Calculated properties

ordered Hf0.5Zr0.5Cr2N3 (space group P3m1), on the lattice of HfZrTi4N6 by GGA-PBEsol (remark: doubtful) → mean distance to the nearest neighbour 2.059 Å, mean distance from the Cr site to its 6 nearest neighbours 2.143 Å
CdZrH6 (space group R-3m) by SevenNet-l3i5 (machine-learned potential) → elastic constant C44 19.81 GPa, Poisson's ratio (Hill average) 0.390, longitudinal speed of sound in a polycrystal 5.297 km/s, transverse speed of sound in a polycrystal 2.253 km/s, elastic Debye temperature 377.1 K
ordered WS0.25Te1.75, two-dimensional (2D) nanosheet by rVV10 → density of states within about 0.2 eV of the Fermi level 0.186 states/eV per atom
LiFe2Co3O8 (space group R3m) by PBE+U → volume 9.8 Å³ per atom